formula; symmetry; system; functional; result
Sr2Pt5Cu5(0 0 1) surface; Pmmm, no. 47; slab: large; r2SCAN meta-GGA; "meta-GGA (r2SCAN) adsorption energy for *O -0.21 eV; energy of adsorption of CO (r²SCAN meta-GGA) -1.53 eV; r2SCAN adsorption energy of O relative to that of CO 1.318 eV"
Fe4Co3(11-20) surface; R-3m, no. 166; -; r2SCAN meta-GGA; "meta-GGA (r2SCAN) adsorption energy for *O -0.96 eV; meta-GGA (r2SCAN) adsorption energy for *N -0.67 eV; r2SCAN-calculated ΔΔE_ads(N − O) 0.295 eV"
Ni31Si12; P321; -; r2SCAN meta-GGA; "meta-GGA (r2SCAN) adsorption energy for *O -0.59 eV; r2SCAN-calculated ΔΔE_ads(N − O) -0.198 eV"
La2Rh2Au; Cmmm, no. 65; -; r2SCAN meta-GGA; "meta-GGA (r2SCAN) adsorption energy for *O -1.265 eV; energy of adsorption of OOH (r²SCAN meta-GGA) 2.06 eV; r2SCAN adsorption energy of O relative to that of OOH -3.32 eV"